DFT results

Formula, Symmetry, System, Method, Remark, Result
Pd6Cu2B, Fm-3m, +1% biaxial strain in the (001) plane, DFT-LDA, -, electronic DOS in a window of about ±0.2 eV centered on the Fermi energy 0.648 states/eV per atom
Fe2AgIn3, P4/mmm, -, LDA (VWN), -, electronic DOS in a window of about ±0.2 eV centered on the Fermi energy 1.020 states/eV per atom; spin polarisation in the vicinity of the Fermi level -64.26 %; maximum local spin moment 1.984 Bohr magnetons
fluorite-type O2Pb, -, -, rSCAN, -, electronic DOS in a window of about ±0.2 eV centered on the Fermi energy 0.241 states/eV per atom; average Fermi velocity 2.115 10⁵ m/s
NiPd2RuSi4, Pm, uniaxially strained by -0.5% along [010], HSE, -, electronic DOS in a window of about ±0.2 eV centered on the Fermi energy 0.144 states/eV per atom
RhGa2, P4/mmm, on the lattice of CoGa2, WC, -, electronic DOS in a window of about ±0.2 eV centered on the Fermi energy 0.396 states/eV per atom; average Fermi velocity 7.973 10⁵ m/s
Fe2Te, Cmcm, keeping the Ni2Te lattice, rVV10, doubtful, electronic DOS in a window of about ±0.2 eV centered on the Fermi energy 0.682 states/eV per atom; spin polarisation in the vicinity of the Fermi level 0.18 %; maximum local spin moment 0.951 Bohr magnetons
Al3Ru2, I4/mmm, -1% (001) biaxial strain, GGA-PBEsol, -, electronic DOS in a window of about ±0.2 eV centered on the Fermi energy 0.285 states/eV per atom; strain energy 3.295 meV/atom; average in-plane stress (tensile positive) -3.822 GPa
Ag2Co4MoTi, P-4m2, -, DFT-LDA, -, electronic DOS in a window of about ±0.2 eV centered on the Fermi energy 0.518 states/eV per atom
CoFe3Ta2, R-3m, magnetic ordering: UUD, GGA-PBEsol, -, electronic DOS in a window of about ±0.2 eV centered on the Fermi energy 1.418 states/eV per atom; maximum local spin moment 0.723 Bohr magnetons; energy relative to the FM-initialized state 40.24 meV per Fe atom
PbCdTe2, Amm2, -, MS-PBEl, -, electronic DOS in a window of about ±0.2 eV centered on the Fermi energy 0.160 states/eV per atom
Al3Ir7, C2/m, -2% (010) biaxial strain, GGA-PBEsol, -, electronic DOS in a window of about ±0.2 eV centered on the Fermi energy 0.473 states/eV per atom; strain energy 16.76 meV/atom; average in-plane stress (tensile positive) -10.31 GPa
IrAl8, I4/mmm, -2.25% biaxial strain in the (110) plane, DFT-LDA, -, electronic DOS in a window of about ±0.2 eV centered on the Fermi energy 0.423 states/eV per atom
rock-salt CdTe, -, uniaxially strained by -0.8% along [001], GGA-PBEsol, -, "electronic DOS in a window of about ±0.2 eV centered on the Fermi energy 0.457 states/eV per atom; average Fermi velocity 6.025 10⁵ m/s; strain energy 0.522 meV/atom; uniaxial stress (+ tensile, − compressive) -0.723 GPa"
S4SeSn3Te, P3m1, -, r²SCAN+D3(BJ), -, electronic DOS in a window of about ±0.2 eV centered on the Fermi energy 0.165 states/eV per atom
NZn2, P42/mnm, keeping the Co2N lattice, r²SCAN, -, electronic DOS in a window of about ±0.2 eV centered on the Fermi energy 0.396 states/eV per atom
GeLaRu2Si, I4mm, +1.5% (001) biaxial strain, HLE17, -, electronic DOS in a window of about ±0.2 eV centered on the Fermi energy 0.546 states/eV per atom
Rh, R-3m, -, GGA-PBEsol, -, electronic DOS in a window of about ±0.2 eV centered on the Fermi energy 1.487 states/eV per atom; average Fermi velocity 4.104 10⁵ m/s
GaLi2Rh, F-43m, +2.4% (001) biaxial strain, HSE, -, electronic DOS in a window of about ±0.2 eV centered on the Fermi energy 0.269 states/eV per atom; average Fermi velocity 9.393 10⁵ m/s; average in-plane stress (tensile positive) 1.931 GPa
Ag3Pt2Ti3, R-3m, -, PBEsol+SOC, -, electronic DOS in a window of about ±0.2 eV centered on the Fermi energy 1.132 states/eV per atom
ZrNiAs, Cmcm, -, r²SCAN, -, electronic DOS in a window of about ±0.2 eV centered on the Fermi energy 0.720 states/eV per atom
Pd6TaZn, P4/mmm, 12 GPa, HSE12s, doubtful, electronic DOS in a window of about ±0.2 eV centered on the Fermi energy 0.198 states/eV per atom
BaNdO5V2, P4/mmm, keeping the BaNdMn2O5 lattice, GGA-PBEsol, doubtful, electronic DOS in a window of about ±0.2 eV centered on the Fermi energy 1.181 states/eV per atom; spin polarisation in the vicinity of the Fermi level 61.68 %
CrB-type SiY, Cmcm, -, r²SCAN, -, electronic DOS in a window of about ±0.2 eV centered on the Fermi energy 0.480 states/eV per atom; average Fermi velocity 4.734 10⁵ m/s
BIr4Ni2Ti2, I4/mmm, -, r²SCAN, -, electronic DOS in a window of about ±0.2 eV centered on the Fermi energy 0.623 states/eV per atom; G_VRH 104.0 GPa; isotropic Young's modulus in the Voigt–Reuss–Hill (VRH) scheme 276.6 GPa; elastic stiffness c11 480.2 GPa; elastic stiffness c12 177.8 GPa; elastic stiffness c13 189.2 GPa